{"compound": "amorphous In-Ga-O with In:Ga = 1:2", "system": "O atom (bonded to 2 In and 2 Ga at 1.86 to 2.36 Å), no defects, quench #1", "method": "r²SCAN with semicore states", "remark": "such values missed their lab check; a learned potential made the glass", "¹⁷O quadrupolar coupling constant C_Q [MHz]": -1.88}
{"compound": "H:InP(001)-2×2", "system": "reaction SiH4(g) + H* → SiH3* + H2(g) (exchange with a surface group; the molecule's H atom bonds to the surface group's H atom, and the rest of the molecule stays on the surface) at a surface P atom, one hydrogen atom per dimer, 1.39 nm² surface cell", "method": "HSE06-D3(BJ)//r²SCAN+rVV10", "remark": "not checked against measurements", "activation barrier relative to the adsorbed state [eV]": 1.59, "transition state energy with respect to the isolated reactants [eV]": 1.19, "reverse reaction barrier relative to the adsorbed product state [eV]": 0.98, "overall barrier height, largest energy difference between any state and a later, higher one, counting desorption [eV]": 1.59}